Calculated properties

Task: estimate the r2SCAN+SOC result for Ba2N2H [C2/c, #15] (-2% biaxial strain in the (001) plane).
Answer: density of states within about 0.2 eV of the Fermi energy 0.350 states/eV per atom, strain energy 2.623 meV/atom and ⟨σ_∥⟩ (tension positive) -1.138 GPa

Q: What does rVV10 give for LaBr2I [R-3m, #166]?
A: The harmonic mean of the directional hole effective masses is 1.124 m_e.

Q: What does PET-OMat-S (machine-learned potential) give for Ga2NSb [Pmc21] (+1.2% uniaxial strain along [100])?
A: The average volume per atom is 19.4 Å³ per atom.

Q: What does GGA-PBEsol give for CsRbHfBr6 [I-4, #82]?
A: The average electronic part of the relative permittivity is 3.533, the static refractive index n(0) averaged over directions is 1.880 and the double refraction (n_e − n_o) is -0.001.

Q: What does GGA-PBEsol give for Mg2Sc2MoWO8 [C2/m] (at 15 GPa) (remark: not the ground state)?
A: The average volume per atom is 10.5 Å³ per atom.

Q: What does vdW-DF-cx give for AuZn [P213] (remark: doubtful: the k-mesh, or the interpolation on it, may be too coarse)?
A: The density of states within about 0.2 eV of the Fermi energy is 0.228 states/eV per atom.

Q: What does r²SCAN give for NaLi2AlF6 [R-3]?
A: The static ε_r is 7.0.

Q: What does HSE give for Sc2Te3 [R-3c, #167]?
A: The formation energy from the elements is -1.43 eV atom⁻¹.

Task: estimate the PET-OMat-S (machine-learned potential) result for Pb3CdSnS5 [R3m, #160].
Answer: frequency of the lowest Γ-point optical mode (negative values denote imaginary frequencies) 31.04 1/cm

Q: What does HSE give for KTlInTaSe4 [I222, #23]?
A: The formation energy from the elements is -0.83 eV atom⁻¹.

Task: estimate the r²SCAN result for GaAlSe3 [R32, #155] (on the lattice of GaAlS3).
Answer: calculated band gap E_g 0.94 eV

Q: What does BEEF-vdW give for VMoO5 [P4/n, #85] (remark: doubtful: it relaxed to a cell whose proportions differ from the given one's by over 8%)?
A: The net magnetization is 0.14 μB/atom.